Q: What does r2SCAN+rVV10 give for Zr2TlP (R-3m)?
A: The D_calc is 8.13 g cm⁻³, the decomposition energy (negative if stable) is 36 meV per atom, the cohesive energy (E_coh) is 5.38 eV atom⁻¹ and the total density of states (TDOS) at E_F is 0.35 per eV per atom.

Q: What does r²SCAN give for Au2Ru3Hf4Na (P4/mmm)?
A: The D_calc is 13.05 g cm⁻³, the decomposition energy (negative if stable) is 53 meV per atom, the cohesive energy (E_coh) is 5.89 eV atom⁻¹ and the total density of states (TDOS) at E_F is 0.36 per eV per atom.

Q: What does r²SCAN give for Co3P4 (C2/m)?
A: The D_calc is 5.91 g cm⁻³, the decomposition energy (negative if stable) is 78 meV per atom, the cohesive energy (E_coh) is 4.39 eV atom⁻¹ and the total density of states (TDOS) at E_F is 0.33 per eV per atom.

Task: estimate the r2SCAN+rVV10 result for γ''-Ni3Nb (I4/mmm).
Answer: D_calc 9.35 g cm⁻³, decomposition energy (negative if stable) 8 meV per atom, cohesive energy (E_coh) 5.65 eV atom⁻¹ and total density of states (TDOS) at E_F 0.38 per eV per atom

Task: estimate the rev-vdW-DF2 result for mercuric iodide (C2/m) (spin-restricted).
Answer: D_calc 6.33 g cm⁻³
When HgI2 (red tetragonal, P42/nmc) is measured, the density is 6.28 g/cm³ (298 K).

Q: What does r2SCAN+rVV10 give for Cd2EuAs2 (P-3m1)?
A: The D_calc is 7.10 g cm⁻³, the decomposition energy (negative if stable) is -82 meV per atom, the cohesive energy (E_coh) is 3.02 eV atom⁻¹ and the total density of states (TDOS) at E_F is 0.04 per eV per atom.

Q: What does PBE give for MgLa3 (Pm-3m)?
A: The D_calc is 5.43 g cm⁻³, the cohesive energy (E_coh) is 3.58 eV atom⁻¹ and the total density of states (TDOS) at E_F is 1.36 per eV per atom.

Task: estimate the r²SCAN result for Zr2ON2 (C2/m).
Answer: D_calc 6.18 g cm⁻³, decomposition energy (negative if stable) 58 meV per atom and cohesive energy (E_coh) 7.11 eV atom⁻¹

Q: What does BEEF-vdW give for LaLiP (P6_3/mmc)?
A: The D_calc is 4.66 g cm⁻³ and the total density of states (TDOS) at E_F is 0.48 per eV per atom.

Task: estimate the r²SCAN result for SnPd6Ca (Fm-3m).
Answer: D_calc 10.10 g cm⁻³, cohesive energy (E_coh) 4.27 eV atom⁻¹ and total density of states (TDOS) at E_F 0.598 per eV per atom

Task: estimate the r²SCAN result for TaSc3N4 (Pm-3m).
Answer: D_calc 7.04 g cm⁻³, decomposition energy (negative if stable) 50 meV per atom, cohesive energy (E_coh) 6.87 eV atom⁻¹ and total density of states (TDOS) at E_F 0.20 per eV per atom

Q: What does r2SCAN+rVV10 give for AlLiPH (P3m1)?
A: The D_calc is 1.74 g cm⁻³ and the cohesive energy (E_coh) is 3.34 eV atom⁻¹.

Q: What does r²SCAN give for TaON (Pnma)?
A: The D_calc is 12.76 g cm⁻³, the decomposition energy (negative if stable) is 259 meV per atom and the cohesive energy (E_coh) is 7.12 eV atom⁻¹.

Q: What does r2SCAN+rVV10 give for Ni6La5Si6 (I4/mmm)?
A: The D_calc is 6.36 g cm⁻³, the decomposition energy (negative if stable) is 31 meV per atom, the cohesive energy (E_coh) is 5.41 eV atom⁻¹ and the total density of states (TDOS) at E_F is 0.76 per eV per atom.

Q: What does r²SCAN give for Ni8Mg2NpY (R3m)?
A: The D_calc is 8.35 g cm⁻³, the decomposition energy (negative if stable) is -18 meV per atom, the cohesive energy (E_coh) is 4.40 eV atom⁻¹ and the total density of states (TDOS) at E_F is 0.65 per eV per atom.

Task: estimate the rev-vdW-DF2 result for hafnium nitride chloride (R-3m).
Answer: D_calc 7.39 g cm⁻³ and decomposition energy (negative if stable) -147 meV per atom

Q: What does BEEF-vdW give for Li2Sr3P2 (R-3m)?
A: The D_calc is 2.92 g cm⁻³ and the total density of states (TDOS) at E_F is 0.16 per eV per atom.

Task: estimate the r2SCAN+rVV10 result for Au4Ag3Pd2 (Cm).
Answer: D_calc 14.81 g cm⁻³, decomposition energy (negative if stable) 30 meV per atom, cohesive energy (E_coh) 3.82 eV atom⁻¹ and total density of states (TDOS) at E_F 0.29 per eV per atom

Q: What does r²SCAN give for Zn2Ni4Y (P4_2/mnm)?
A: The D_calc is 7.84 g cm⁻³, the decomposition energy (negative if stable) is 99 meV per atom, the cohesive energy (E_coh) is 3.93 eV atom⁻¹ and the total density of states (TDOS) at E_F is 0.65 per eV per atom.

Task: estimate the r²SCAN result for rhombohedral calcium uranate (spin-restricted).
Answer: D_calc 7.44 g cm⁻³ and cohesive energy (E_coh) 6.63 eV atom⁻¹
Measurements on CaUO4 (R-3m) find a density of 7.45 g/cm³.

Task: estimate the r2SCAN+D4 result for platinum dioxide (P6_3mc).
Answer: D_calc 10.65 g cm⁻³ and decomposition energy (negative if stable) 66 meV per atom
In experiments on PtO2 (phase not stated), the density is 10200 kg/m³ (298 K).

Task: estimate the r2SCAN+rVV10 result for Zr2CsP3 (P-3m1).
Answer: D_calc 4.75 g cm⁻³, decomposition energy (negative if stable) 94 meV per atom, cohesive energy (E_coh) 5.05 eV atom⁻¹ and total density of states (TDOS) at E_F 0.20 per eV per atom

Q: What does r²SCAN give for BaCa3Ti2O9 (Pmc2_1)?
A: The D_calc is 4.26 g cm⁻³, the decomposition energy (negative if stable) is 33 meV per atom and the cohesive energy (E_coh) is 6.00 eV atom⁻¹.

Task: estimate the r2SCAN+rVV10 result for YCsPo2 (R-3m).
Answer: D_calc 6.41 g cm⁻³, decomposition energy (negative if stable) -78 meV per atom and cohesive energy (E_coh) 3.90 eV atom⁻¹